Simulation summary

| Crystal | Symmetry | Theory | Remark | Formation energy [eV/atom] | experimental value |
|---|---|---|---|---|---|
| SnInLa2Ca2Ge4 | P2/m | SevenNet-l3i5 (machine-learned potential) | - | -0.7 | - |
| SrBaSeTe | R3m | PBEsol | - | -1.9 | - |
| Mo2W3S6Se4 | Cm | PET-OMat-S+D3(BJ) (machine-learned potential) | - | -0.8 | - |
| Al2Se3 | Cmc21 | r2SCAN+rVV10 | - | -1.0 | Al2Se3 (phase not stated): formation enthalpy -129 kcal/mol (298 K) |
| CdZnBaCs2S4 | Cm | HSE06 | - | -1.3 | - |
| Al8Au4Pt3Ag | P1 | HSE06 | - | -0.7 | - |
| Pt4RhV5 | P4/mmm | r²SCAN | - | -0.6 | - |
| Ag3Br3Cl2 | Cm | TM | doubtful: it includes the strain energy of another functional's geometry | -0.4 | - |